Calculated properties

Formula	Case	Functional	Remark	Result
zircon-type ZrSiO4	Zr-site Re (Re_Zr)	HSE06	-	distance from the Re atom to its nearest neighbour, O (charge -3) 2.06 Å; displacement of the Re atom from the lattice site (charge -3) 0.76 Å
ferroelectric lithium tantalate	Li-site Re (Re_Li)	HSE06	this charge state isn't settled	distance from the Re atom to its nearest neighbour, O (charge +6) 1.78 Å; displacement of the Re atom from the lattice site (charge +6) 0.21 Å; distance from the Re atom to its nearest neighbour, O (charge +5) 1.78 Å; displacement of the Re atom from the lattice site (charge +5) 0.21 Å; distance from the Re atom to its nearest neighbour, O (charge +4) 1.87 Å; displacement of the Re atom from the lattice site (charge +4) 0.22 Å